Formula; Space group; System; Theory; Result
Os₂Ag₅Cl₁₂; P-1; 189Os Mössbauer spectrum; r2SCAN+rVV10; "Mössbauer quadrupole coupling of osmium 55.75 mm/s; electric field gradient V_zz at Os 78.3 ×10²¹ V/m²; η_Q(Os) 0.10"
Rb₆OCl₃; R-3c; -; r2SCAN+rVV10; "rubidium 4p occupation number per atom 5.9; normalized first moment of the occupied Rb 4p projected density of states about the VBM -12.76 eV; oxygen 2p occupation number per atom 5.4; normalized first moment of the occupied O 2p projected density of states about the VBM -1.60 eV; chlorine 3p occupation number per atom 5.7; normalized first moment of the occupied Cl 3p projected density of states about the VBM -5.16 eV"
Ni₄HfP₂; P4₂/mnm; -; DFT (r2SCAN); chroma (C*_ab) 3
Ir₂Ga₄In₁₂O₁₅; Pnn2; -; DFT (r2SCAN); "electric field gradient V_zz at Ir -7.09 ×10²¹ V/m²; η_Q(Ir) 0.97; absolute value of the nuclear quadrupole coupling constant of iridium 140 MHz; highest pure quadrupole resonance frequency of iridium 80.1 MHz"